ZnO, Cd atom occupying a Zn lattice site, neutral, 1e20 defects/cm³
functional: r2SCAN + T-matrix and Boltzmann transport
remark: this method missed its lab check
mean rate of pure mass-difference scattering of phonons by defects at 1.5 THz: 0.70 ns⁻¹
mean rate of pure mass-difference scattering of phonons by defects at 2 THz: 3.5 ns⁻¹
mean rate of pure mass-difference scattering of phonons by defects at 3 THz: 20 ns⁻¹
mean rate of pure mass-difference scattering of phonons by defects at 4 THz: 15 ns⁻¹